According to r²SCAN, LaPd4Zn [F-43m, #216] has an E_form of -0.6 eV/atom. According to MACE-MPA-0 (machine-learned potential), MnCoP [P4/nmm, #129] has an incompressibility of 138 GPa. At the vdW-DF level, Ti3Fe2Pd [P4/mmm] (+3% biaxial strain in the (001) plane) shows an average DOS within approximately ±0.2 eV of the Fermi level of 0.907 states/eV per atom. At the PBEsol level, C14H18Br2At2N2 [P-1, #2] (-0.75% uniaxial deformation along [100]) (remark: doubtful: the cell isn't fully relaxed) shows a CBM effective mass of 3.54 m_0. According to PET-OMat-S (machine-learned potential), Sr2Ni4Mg3Zn3 [P2/m] has an E_form of -0.2 eV/atom. According to r2SCAN50, AuRhS2 [P2/c, #13] (remark: doubtful) has a computed electronic band gap of 3.3 eV. At the PET-OMat-S (machine-learned potential) level, Nb8Cu [I4/mmm, #139] shows an E_form of 0.0 eV/atom. According to MACE-MPA-0 (machine-learned potential), Y2Ni3InGe4 [P-4m2, #115] has a single-crystal elastic constant C44 of 44.86 GPa, an isotropic Poisson ratio (VRH) of 0.319, a longitudinal sound velocity v_l (polycrystalline) of 4.698 km s⁻¹, a polycrystalline transverse sound velocity of 2.421 km s⁻¹ and a θ_D from the mean sound velocity of 310.7 K. According to PBEsol, LaHfSbO6 [P312, #149] (+1% biaxial strain parallel to (11-20)) has an energy at which optical absorption first reaches 10 per micrometre of 4.215 eV, a R(589 nm) of 13.18 %, an index of refraction n for 589 nm light of 2.140, a 589 nm extinction coefficient of 0.000, an index of refraction n for 193 nm light of 2.685 and a 193 nm extinction coefficient of 0.737. According to PET-OMat-S (machine-learned potential), Mn2Fe3Co3 [R-3m] has a G_VRH of 110.1 GPa, a polycrystalline Young's modulus (Hill) of 250.5 GPa, a single-crystal elastic constant C11 of 297.8 GPa, a single-crystal elastic constant C12 of 27.42 GPa, a single-crystal elastic constant C13 of -4.02 GPa and a single-crystal elastic constant C33 of 407.2 GPa. According to HLE16, MgGa2Te4 [Aem2, #39] has a median energy of optical excitations of 4.550 eV. At the PET-OMat-S (machine-learned potential) level, VWMoPd [I4mm] shows an E_form of 0.0 eV/atom.